First-principles data

| Compound | Space group | Case | Functional | Remark | Result |
|---|---|---|---|---|---|
| Bi-substituted ZnO (P63mc, Zn-site dopant fraction 2.78%, dopant concentration 1.2×10²¹ cm⁻³) | - | periodic array of neutral dopants, at the undoped r2SCAN lattice | DFT-r2SCAN | the same calculation in HSE06 missed its lab check | SOC-induced change in the optical effective mass (undoped host, rigid-band approximation, same electron concentration) 0.0 % |
| adsorbate-free In2O3(111) in the bixbyite structure | - | Cl atom (in Cl2HSi; bonded to Si; Cl-Si 2.02 Å) of reacted SiHCl3 (split into Cl2HSi (on O) and Cl (on In)), coverage 0.56 per nm² | PBEsol ΔSCF on r2SCAN+rVV10 geometries | not checked against measurements; other products may be lower | Cl 2p3/2 core-level shift (CLS) from the line of Cl bound to Si in gas-phase SiHCl3 -0.98 eV |
| N-covered InP(110) at a coverage of 1.4 N atoms/nm², starting from the clean surface | - | 1.47 nm² cell | r2SCAN+rVV10 | a rebuilt layer, which a real surface needn't reach; this coverage is unstable against its neighbours, or a lower structure was missed | q_P from Bader analysis before modification, averaged over surface P that will bond to 2 added N -0.82 e; mean Bader charge of surface P bonded to 2 added N, after modification 1.94 e |
| antipolar orthorhombic (Pbca) HfO2 with Ho on 12.5% of the cation sites and compensating vacancies on 3.12% of the O sites | - | stress-free, one quasi-random Hf28Ho4O62 cell | DFT-r2SCAN | not checked against measurements | shortest pseudocubic lattice parameter 5.055 angstrom; second-longest pseudocubic lattice parameter 5.123 angstrom; longest pseudocubic lattice parameter 5.255 angstrom |
| sp²-bonded amorphous BN | - | reaction B-N + H2 → B-H + H-N of one molecule with one B-N bond, at one 1.51 Å bond picked for a low transition state and for a low product, with the attacked B bonded to 3 N, and the leaving N to 3 B at angles of 105° and 135° to the bond | r2SCAN+rVV10 | barely checked against measurements; the glass is a bond-switching model; probably about 0.2 eV too low, to judge by coupled cluster on molecules | transition state energy ETS (referenced to the free gas and pristine glass) 1.00 eV; activation energy relative to the molecule's lowest-energy state next to the bond 0.92 eV |
| the aqueous cleavage of the Si-Sb bond of SiH2(OH)-SbH2 (a cluster model of antimony-doped silicon) by OH⁻ with N(CH3)4⁺ | - | 3 further explicit waters, etchant at 1 mol/L, its parts already together, an alternative to the lowest path found, associative path | r2SCAN-D4/SMD//B3LYP-D4 | this method missed its lab check | largest free energy barrier at 25 °C measured from the reactants or any preceding minimum 61.7 kJ/mol |
| BiSbTe3 | P2/m, No. 10 | Cl interstitial defect (Cl_i), an ordered alloy, in the growth that favours it most, with chemical potentials relative to the elements of -1.47 eV for Cl | r2SCAN+rVV10 with HSE06 band edges | an unsure finite-size correction; a lower state may be missing; not converged with the cell's size; not checked against measurements | formation energy in the +1 charge state with the Fermi level at the valence band maximum 1.50 eV; formation energy in the -1 charge state with the Fermi level at the valence band maximum 1.94 eV; midgap formation energy 1.64 eV |
| extra Ge atom in hydrogenated amorphous silicon carbide (SiC:H) with 42% H | - | charge 0, mean over cells' lowest sites | DFT-r2SCAN | this method missed its lab check; the glass is a bond-switching model | shortest interatomic distance from Ge 1.67 angstrom |
| hafnon (HfSiO4) | - | Er dopant on a Hf site (Er_Hf) | DD-RSH-CAM | a lower state may be missing; a further charge may be stable; this method missed its lab check | lowest thermodynamically stable charge state -1 e |
| TiSi | Pnma, No. 62 | interstitial I (I_i) diffusion, at rest I takes a site of Si and pushes that atom out, at the highest saddle for diffusion along [100], I next to 6 Ti and 3 Si, host Si/Ti displaced off the lattice sites | DFT-r2SCAN | - | smallest ħω of the three localized I modes in a rigid host lattice 18 meV; second-lowest of the three local vibrational mode energies of I (host atoms fixed) 21 meV; highest of the three localised-mode energies of iodine (frozen host) 23 meV |
| single Cd atom on free-standing ML 1H-MoSe2 with a pair of nearest-neighbour vacant Se columns | - | - | r2SCAN+rVV10 | not checked against measurements | activation energy for penetration of the sheet from the site where it lands 0.95 eV |
| reaction Al(dmap)(CH3)2* → Al(dmap)(CH3)* + CH3* on Al-terminated Ni2Al3(10-11) | - | dmap: 1-dimethylamino-2-propoxide | rev-vdW-DF2 | the saddle has no imaginary mode on a rigid slab | length of the breaking Al-C bond in the transition state 2.13 angstrom; net charge on the adsorbate at the saddle point (Bader partitioning) -0.46 e; ZPE correction to Ea,fwd 0.00 eV |
| non-crystalline In-Zn oxide of metal composition In:Zn = 1:1 | - | In atom (bonded to 5 O at 2.07 to 2.24 Å), defect-free, quenched sample 6 | r2SCAN with semicore states | such values missed their lab check, which had only other elements; a learned potential made the glass | C_Q (e²qQ/h) of ¹¹⁵In -184 MHz |
| one Se atom on free-standing graphene with a divacancy rebuilt as three pentagons and three heptagons | - | where it lands | r2SCAN+rVV10 | - | harmonic frequency of the adsorbate's highest mode (frozen substrate) 221 1/cm |
| OH/H-terminated GaAs(110) (one OH on each surface Ga, one H on each surface As) | - | gain peak (mostly the antisymmetric deformation of CH3 bonded to Si) in the infrared difference spectrum (after less before, reacting groups only, field normal to the surface, 20 cm-1 line width) of the step O-H* + SiMe3(NMe2) → O-SiMe3* + HNMe2, 1.4 nm² cell | r2SCAN+rVV10 | not checked against measurements; the product may have lower forms | ΔIIR gained per cell (equal-height single line) 7.2 km/mol |
| 2H-MoSe2 (P63/mmc) with Ru on 4.17% of the Mo sites (6.7×10²⁰ cm⁻³) | - | bulk layered crystal, periodic array of neutral dopants, at the undoped r2SCAN+rVV10 lattice, site symmetry mm2, no spin-orbit coupling | LAK on r2SCAN+rVV10 geometries | not checked against measurements; another form is close in energy, and other methods may prefer it | computed mean position of the second-lowest impurity band in the band gap with respect to the valence band top 1.06 eV; computed bottom of the second-lowest impurity band in the gap above the valence band edge 0.93 eV; computed top of the second-lowest impurity band in the band gap, measured from the valence band maximum 1.13 eV; fraction of states filled in the second-lowest impurity band in the band gap 0.0 %; fraction of the second-lowest impurity band in the gap localized on Ru 24 %; share of the second-lowest impurity band in the gap residing on Ru's neighboring atoms 12 % |